Computed values

r2SCAN meta-GGA predicts that diffusion of the substitutional Mg–Ni-vacancy pair along the Σ3 (112)[1-10] STGB of CsCl-type NiAl (remark: not checked against measurements; may depend on the cell's width) has a defect formation energy at the boundary minus that of the same defect in bulk NiAl of -0.60 eV.